Calculated properties

crystal; space group; system; theory; remark; result; experimental value
CoNiAl₂; P2₁, monoclinic; at 6 GPa; r2SCAN meta-GGA; -; mean density of states in a window of roughly ±0.2 eV centred on EF 0.712 states/eV per atom; -
Mg₃Cd₂Zn₃O₈; P3m1, trigonal; -1.5% uniaxial strain along [1-100]; DFT (PBE); -; "harmonic mean of the directional hole effective masses 0.736 m₀; E(ε) − E(0) 0.981 meV/atom; uniaxial stress (tension positive) -1.485 GPa"; -
BaB2S4; Cc; +1.2% biaxial strain in the (100) plane; MACE-MPA-0 (machine-learned potential); -; "E(ε) − E(0) 1.073 meV/atom; average in-plane stress (σxx + σyy)/2 (tensile > 0) 0.645 GPa"; -
MgNiO2; R-3m; -; DFT-LDA; -; largest local spin magnetic moment μ_spin 1.492 Bohr magnetons; -
α-ditantalum carbide; -; -1.2% biaxial strain in the (0001) plane; DFT (PBEsol); -; lowest zone-center optical phonon frequency (negative if imaginary) 129.3 cm-1; -
Zr₃N₄ (trizirconium tetranitride); I-43d, cubic; -; r²SCAN+rVV10; -; calculated smallest direct gap 2.009 eV; Zr3N4 (cubic (c-Zr3N4), I-43d): band gap = 1.6 eV
Sn₅MgO₆; P4mm, tetragonal; -; r²SCAN+D3(BJ); -; harmonic mean of the directional hole effective masses 1.347 m₀; -
CdV2O6; C2/m; -; PBE0; -; calculated band gap 4.83 eV; -
As₄N₃F₃; C2/m, monoclinic; -; DFT (PBEsol); -; "theoretical density 5.146 g/cm3; ⟨dNN⟩ 2.035 Å; b lattice parameter 3.174 Å; c 8.557 Å; interaxial angle β in the conventional cell 130.4 °; average As-site bond length (first coordination sphere) 2.091 Å"; -
CoNi₃; Cmmm, orthorhombic; -; r2SCAN meta-GGA; -; magnetic moment 1.01 μB per atom; Co0.25Ni0.75 (alloy, Fm-3m): saturation moment per atom = 0.89 μB
Ga₃SbN₄; P3m1, trigonal; -; DFT (PBEsol); -; DOS(EF) 0.343 states/eV per atom; -
GeSi2N4; R3m; at 8 GPa; r2SCAN meta-GGA; -; "a-axis lattice constant 5.525 Å; c 13.61 Å; theoretical density 5.118 g/cm3; ⟨dNN⟩ 1.826 Å; shortest N–neighbor distance in the first coordination shell 1.774 Å; d_max from N to its first coordination shell 1.951 Å"; -
fluorite-type cobalt disilicide; -; -4.5% biaxial strain in the (001) plane; DFT-LDA; without LO-TO splitting; top zone-centre optical mode 404 cm-1; -
LaYH₆O₆; P-6, hexagonal; on the lattice of YInH6O6; DFT (PBE); -; harmonic mean of the directional hole effective masses 1.015 m₀; -
CoPt₂Ni₉; Cmmm, orthorhombic; -; PET-OMat-S (machine-learned potential); -; cell volume per atom 11.7 Å3/atom; -
InGa3O6; Cm; +0.8% uniaxial strain along [001]; GFN1-xTB (tight binding); -; cell volume per atom 11.9 Å3/atom; -